## gaseous WClBr4, name: tetrabromochlorotungsten
ωB97X-D3(BJ) results
widest Br–W–Cl angle: 120 degrees